Within HSE06 hybrid DFT, the point defect V_Cu in Cu2CdSnSe2S2 (#42) is found to have an acceptor ionization energy (0/-) of 0.05 eV and a trap depth E_c − E_t (0/-) of 0.81 eV.
an Al7BN8(001) slab (#8) (top layer AlBN2, then Al2N2, from the bulk band edges) was studied in r2SCAN meta-GGA, where its IP equals 6.47 eV.
Sn_Ga-B_Ga in wurtzite GaN (#186) was studied in HSE06 hybrid DFT (remark: shallow levels aren't counted), where its most favorable charge state for all E_F from VBM to CBM equals 1 e.
Within HSE06 hybrid DFT, F_i-Sr_Zr in monoclinic ZrO2 (#14) (remark: Sr_Zr–F_i(-1) can rearrange into a lower defect; the host may rearrange around Sr_Zr–F_i(-1); Sr_Zr–F_i can rearrange into a lower defect) is found to have a metastable trap level E_t − E_v (-/2-) of 2.69 eV and a metastable trap depth E_c − E_t (-/2-) of 2.52 eV.
Within HSE06 on a learned potential's paths, Ca vacancy migration in orthorhombic CaTa2O6 (ion charge: 2, path: the easiest) is found to have a migration barrier of 3.04 eV.
Within r2SCAN meta-GGA, a stannite Cu2MnSnSe4(103) slab (#121) (top layer a half layer of Mn, then Se) is found to have a work function of 5.29 eV.
Within r2SCAN with HSE06 band edges, Ni on Zn's site in Cd2ZnS3 (Imm2) (in the growth that favours it most) is found to have a formation energy with the Fermi level at midgap of 0.43 eV.
Within r2SCAN+rVV10 with HSE06 band edges, the point defect Zn_Ca in CaZn2Sb2 (#164) (in the growth regime where the defect forms most readily) (remark: further charges may be stable) is found to have a defect formation energy at the valence band maximum (q = 0) of 0.69 eV and a defect formation energy at the valence band maximum (q = -2) of 1.32 eV.
Within HSE06 hybrid DFT, a Sr3In(BO3)3(11-20) slab (#148) (top layer SrO, then Sr, from the bulk band edges) is found to have a CBM depth below vacuum of -0.45 eV.
The point defect F_O in alpha-GaPO4 (6c site (0.13, 0.73, 0.8)) was studied in DD-RSH-CAM, where its trap level E_t − E_v (+/-) equals 6.74 eV and its trap depth E_c − E_t (+/-) equals 2.79 eV.
a TbCu4Au(110) slab (#216) (top layer 2 Cu, then TbCu2Au) was studied in r2SCAN meta-GGA, where its work function equals 4.30 eV.
Within r2SCAN+U, Ca2CrNbO6 (P21/c) is found to have a minimum Cr–O interatomic distance of 1.98 Å, a minimum Nb–O interatomic distance of 1.98 Å and a minimum Ca–O interatomic distance of 2.34 Å.
Within HSE06 hybrid DFT, Sr on Hf's site next to Ti on Hf's site in HfO2 (Pca21) (remark: the host may rearrange around Sr_Hf–Ti_Hf(0)) is found to have a trap level E_t − E_v (0/2-) of 1.40 eV and a trap depth E_c − E_t (0/2-) of 4.68 eV.
The point defect V_As in MgSiAsP (#24) was studied in r2SCAN with HSE06 band edges, where its zero-phonon line (ZPL) for electron capture at q = +1 equals 1.01 eV, its Franck-Condon shift d_FC for capture of an electron by a center of charge +1 equals 0.28 eV, its average phonon energy for electron capture in charge state +1 equals 32 meV, its lower-bound Huang-Rhys factor for capture of an electron by the defect with charge +1 equals 8.7, its classical barrier for nonradiative electron capture in the +1 charge state equals 0.49 eV and its emission maximum assuming radiative electron capture by a center of charge +1 equals 0.74 eV.
Within r2SCAN+rVV10 with HSE06 band edges, the point defect F_Se in ordered CuIn0.5Ga0.5TeSe (#5) (in the growth regime where the defect forms most readily) is found to have a defect formation energy at the valence band maximum (q = +1) of 1.13 eV, a defect formation energy at the valence band maximum (q = 0) of 1.90 eV, a defect formation energy at the valence band maximum (q = -1) of 2.29 eV and a defect formation energy at the valence band maximum (q = -2) of 4.05 eV.
An excess electron self-trapped as a small polaron in scheelite-type SrMoO4 was studied in r2SCAN meta-GGA, where its polaron binding energy equals 0.76 eV, its depth of the level below the bottom of the conduction band equals 1.76 eV, its structural distortion energy ΔE_dist equals 1.00 eV and its hopping barrier equals 0.31 eV.